Simulation summary

reaction Ru(CH3NC(CH3)NCH2)(Me-amd)(CO)2* → Ru(Me-amd)(CO)2* + CH3NC(CH3)NCH2* on Ru(0001), Me-amd: N,N'-dimethylacetamidinate
functional: harmonic transition-state theory on optB88-vdW//rev-vdW-DF2
remark: the same calculation in rev-vdW-DF2 missed its lab check on barriers; a ligand is bound by another atom than usual; the barrier may be far too high, as the path may not begin at the reactant's lowest pose; no saddle, as the path falls straight to the products
log10 of the reverse reaction rate per site in s⁻¹ at unit coverages and 300 °C: 4.2

decomposition SiI$_2$N(CH$_3$)$_2$* → N(CH$_3$)$_2$* + SiI$_2$* on MoSi$_2$(110) (tetragonal, Mo/Si-terminated)
functional: harmonic transition-state theory on RPBE//rev-vdW-DF2
remark: the barrier may be far too high, as the path may not begin at the reactant's lowest pose
log10 of the reverse reaction rate per site in s⁻¹ at unit coverages and 300 °C: 4.9

the reaction SiFI2* → SiI2* + F* on Co/Si-terminated CoSi2(110)
functional: harmonic transition-state theory on rev-vdW-DF2
remark: this method missed its lab check on barriers; an adsorbate has partly split
log10 of the reverse reaction rate per site in s⁻¹ at unit coverages and 300 °C: 7.4

C$_2$H$_2$* → CHC* + H* on Ru/Si-terminated CsCl-type RuSi(110) with 14.4 Si/nm² preadsorbed, supercell area of 0.97 nm²
functional: harmonic transition-state theory on optB88-vdW//rev-vdW-DF2
remark: the same calculation in rev-vdW-DF2 missed its lab check on clean surfaces' barriers; an adsorbed state may be short-lived; the surface itself rearranges; the barrier may be too high, as the path starts above the reactants' lowest state; the barrier may be too low, as DFT didn't follow the whole path
log10 of the reverse reaction rate per site in s⁻¹ at unit coverages and 300 °C: 2.3

dissociation of adsorbed Si$_2$H$_6$ to adsorbed SiH$_3$SiH$_2$ and H on Rh(211) with 1.7 preadsorbed acetylacetonate ligands per nm², 1.78 nm² cell, acac: acetylacetonate
functional: harmonic transition-state theory on r2SCAN+rVV10//rev-vdW-DF2
remark: the same calculation in rev-vdW-DF2 missed its lab check on clean surfaces' barriers; only an estimate, as no saddle converged; the slab's lower magnetic state isn't used
log10 of the reverse reaction rate per site in s⁻¹ at unit coverages and 300 °C: -23.8
log10 of the unblocked reaction probability per gas-surface encounter at 300 °C (no blocking by the layer): -16.2

reaction Si3H8* → SiH3SiH2* + SiH3* on Si-terminated PtSi(011) (axes b < a < c) precovered with 5.1 F per nm², supercell area of 1.58 nm²
functional: harmonic transition-state theory on optB88-vdW//rev-vdW-DF2
remark: the same calculation in rev-vdW-DF2 missed its lab check on clean surfaces' barriers; the barrier may be too high, as the path starts above the reactants' lowest state; the surface itself rearranges; the layer rearranges into a higher form than its reference, and a lower one may exist
log10 of the reverse reaction rate per site in s⁻¹ at unit coverages and 300 °C: -17.0
log10 of the unblocked reaction probability per gas-surface encounter at 300 °C (no blocking by the layer): -27.9

the reaction Si3H8* → SiH3SiH2SiH2* + H* on Si/Ti-terminated Ti5Si3(0001)
functional: harmonic transition-state theory on r2SCAN+rVV10//rev-vdW-DF2
remark: the same calculation in rev-vdW-DF2 missed its lab check on barriers; run without spin, with rev-vdW-DF2's change with spin added; the program warned about an electronic state; an adsorbate has partly split; it probably has a faster way to split
log10 of the reverse reaction rate per site in s⁻¹ at unit coverages and 300 °C: -7.0

carbon-depositing step CCC* → C2* + C* on the (111) face of nickel
functional: harmonic transition-state theory on rev-vdW-DF2
remark: this method missed its lab check on barriers; the surface itself rearranges; a lower minimum than the products' lies just after the saddle
log10 of the reverse reaction rate per site in s⁻¹ at unit coverages and 300 °C: 3.2

decomposition of Si$_3$H$_8$* to SiH$_3$SiH$_2$SiH$_2$* + H* over silicon-terminated NbSi$_2$(10$\bar{1}$2) with preadsorbed niobium (16.9 atoms/nm²), supercell area of 1.53 nm²
functional: harmonic transition-state theory on rev-vdW-DF2
remark: this method missed its lab check on clean surfaces' barriers; the surface itself rearranges; the layer rearranges into a lower form than its reference; an adsorbed state may be short-lived; the layer is metastable; no saddle, as the path falls straight to the products; may be too fast, as any rise to the separated fragments isn't counted; a reactant or product has no intact minimum; further bonds break past the saddle
log10 of the reverse reaction rate per site in s⁻¹ at unit coverages and 300 °C: -9.5

Si$_3$H$_8$* dissociation to SiH$_3$SiHSiH$_3$* + H* over Si-precovered, Si-terminated tetragonal WSi$_2$(112) (9.6 adatoms/nm²), supercell area of 1.24 nm²
functional: harmonic transition-state theory on rev-vdW-DF2
remark: this method missed its lab check on clean surfaces' barriers; the surface itself rearranges
log10 of the reverse reaction rate per site in s⁻¹ at unit coverages and 300 °C: 2.2

reaction O2* → 2 O* on Al-terminated D023-ZrAl3(110)
functional: harmonic transition-state theory on r2SCAN+rVV10//rev-vdW-DF2
remark: the same calculation in rev-vdW-DF2 missed its lab check on barriers; it probably has a faster way to split; no saddle, as the path falls straight to the products; a reactant or product has no intact minimum
log10 of the reverse reaction rate per site in s⁻¹ at unit coverages and 300 °C: -35.6

reaction TaHCp2* → TaH(Cp)* + (Cp)* on N-terminated ε-TaN(10-11)
functional: harmonic transition-state theory on r2SCAN+rVV10//rev-vdW-DF2
remark: the same calculation in rev-vdW-DF2 missed its lab check on barriers
log10 of the reverse reaction rate per site in s⁻¹ at unit coverages and 300 °C: 1.3